Task: estimate the r²SCAN result for NbS8V3 (Cm).
Answer: energy of formation -1.07 eV per atom

Q: What does r²SCAN give for Co2GaB (Pmm2)?
A: The computed band gap is 0.00 eV.

Task: estimate the HSE result for F23H6Li6MgO3V3 (R3).
Answer: computed least direct gap 5.89 eV, density 1.11 g/cm³ and energy above competing phases 42 meV/atom

Task: estimate the r²SCAN result for B6K (Pm-3m) (spin polarization neglected).
Answer: volume 10.7 Å³ per atom

Task: estimate the r²SCAN result for Bi7Mg12Sb (R-3).
Answer: energy above competing phases 41 meV/atom

Task: estimate the r²SCAN result for the (104) facet of Co3Ga4Mn (P4/mmm).
Answer: surface energy 1.43 J/m²

Q: What does r²SCAN+rVV10 give for RuPd3P5 (Pc)?
A: The energy of formation is -0.50 eV per atom.

Q: What does r²SCAN+rVV10 give for Bi2IrTe6V (P21)?
A: The net moment is 0.00 μB per atom.

Task: estimate the r²SCAN+U result for FLi2O2V (Cmcm).
Answer: bulk modulus 107 GPa

Q: What does r²SCAN+rVV10 give for Ni4P3Ti2 (Pm)?
A: The energy of formation is -0.95 eV per atom.

Task: estimate the r²SCAN+U+rVV10 result for ClCo2F3 (P2/m).
Answer: density 4.36 g/cm³ and energy above competing phases 33 meV/atom

Q: What does HSE give for GeS4Zn2 (I-4)?
A: The computed band gap is 3.11 eV.

Task: estimate the r²SCAN+rVV10 result for Ga2Pt2Te5 (P-3m1).
Answer: density 7.97 g/cm³, energy above competing phases 49 meV/atom, cohesive energy 3.83 eV/atom and states at Fermi level 0.13 per eV per atom

Q: What does r²SCAN+rVV10 give for Sc2Te3 (Fddd)?
A: The shear modulus is 28 GPa and the Young's modulus is 69 GPa.

Task: estimate the r²SCAN+rVV10 result for S5Te2 (P2/c).
Answer: energy of formation 0.05 eV per atom

Q: What does HSE give for LiNaS (P4/nmm)?
A: The computed band gap is 4.18 eV.

Q: What does r²SCAN give for CaGeMn (P-62m)?
A: The energy of formation is -0.52 eV per atom.

Q: What does r²SCAN+rVV10 give for Bi2Ca2ClO12P3 (P1)?
A: The energy of formation is -2.52 eV per atom.

Q: What does r²SCAN give for HfLaO5Sc (C2/m)?
A: The energy of formation is -3.79 eV per atom.

Q: What does r²SCAN+U give for CoF2 (P-31m)?
A: The density is 4.69 g/cm³ and the energy above competing phases is 31 meV/atom.
Experimentally, CoF2 (P42/mnm) has a density of 4.43 g/cm³.

Q: What does optB88-vdW give for HfTiTa4Nb4Se16 (P3m1) (remark: the magnetic order is undecided)?
A: The net moment is 0.01 μB per atom.

Q: What does HSE give for BeC2N2S2 (P3m1)?
A: The computed band gap is 0.66 eV.

Q: What does r²SCAN give for CaNi3Se4 (R-3m)?
A: The density is 5.55 g/cm³, the energy above competing phases is 199 meV/atom, the cohesive energy is 3.91 eV/atom and the states at Fermi level is 0.50 per eV per atom.

Task: estimate the r²SCAN, with a core hole result for ordered W0.5Mo0.5O3 (P212121) (element: O).
Answer: mean O 1s binding energy with a core hole 527.86 eV and range of the O 1s binding energies over the sites 0.19 eV

Q: What does r²SCAN+rVV10 give for Al3AuS5 (P21/m) (spin polarization neglected)?
A: The energy of formation is -1.05 eV per atom.

Q: What does r²SCAN give for W5AuBi (R3m)?
A: The net moment is 0.00 μB per atom.

Q: What does r²SCAN+U give for BaFeKMnO9PV (C2/m)?
A: The density is 3.69 g/cm³.

Task: estimate the r²SCAN result for the (103) facet of Co2Ga2Gd (I4/mmm).
Answer: surface energy 1.26 J/m²

Q: What does r²SCANh give for F6MnNaRu (P42nm)?
A: The largest atomic moment is 4.23 μB, the magnetisation is 0.00 T and the lead of parallel spins over the best other order is -1 meV per magnetic atom.

Q: What does r²SCAN give for RbFeO2 (Pna21) (element: Fe)?
A: The range of the isomer shifts of ⁵⁷Fe's sites is 0.00 mm/s and the quadrupole splitting of ⁵⁷Fe is 0.17 mm/s.

Q: What does r²SCAN+rVV10 give for I4N2O4Sc2Zr3 (P-3m1)?
A: The bulk modulus is 54 GPa.

Task: estimate the r²SCAN result for Mo2O8Zr (C2/c).
Answer: bulk modulus 103 GPa
Experimentally, Mo2O8Zr (ε) has a bulk modulus of 74 GPa.